Computed values

At the LAK on r2SCAN geometries level, a Zn atom (bonded to 4 O; 3.24 Å from the defect) at an O vacancy holding one H (charge -1; as H on metal; the missing O was bonded to 3 In and 1 Ga; nearest metals Ga at 1.5 Å, Zn at 1.9 Å, Ga at 2.2 Å, Zn at 3.2 Å and Ga at 3.3 Å) in InGaZnO4 in the amorphous phase (remark: such values missed their lab check; a learned potential made the glass; metals trap two of the electrons, and in HSE06 such forms are almost never as stable as charge +1) shows a ⁶⁷Zn C_Q of 31.2 MHz.